Computed values

| formula | space group | method | average volume per atom [Å³ per atom] |
|---|---|---|---|
| NaCa₅Nb₆O₁₉ | No. 4 | r²SCAN | 13.0 |